First-principles data

YNiAl3 in Pnma, r2SCAN structure, axes b < a < c | PBEsol + Boltzmann transport with a constant mean free path (remark: the same calculation in r2SCAN missed its lab check; a component's sign depends on the scattering that is assumed; so anisotropic that a polycrystal's value can lie far from the mean) | ordinary Hall effect (OHE) coefficient in a weak a-axis magnetic field at 295 K (negative for electrons) 2.67 ×10⁻¹⁰ m³/C | ordinary low-field Hall coefficient R_H for B ∥ b at 295 K (negative for electrons) 5.47 ×10⁻¹⁰ m³/C | ordinary Hall resistivity per unit field ρ_H/B at 295 K for weak B along c (negative for electron-like conduction) -0.391 ×10⁻¹⁰ m³/C | ordinary R_H at 295 K (low-field limit, directional average, negative if electron-like) 2.58 ×10⁻¹⁰ m³/C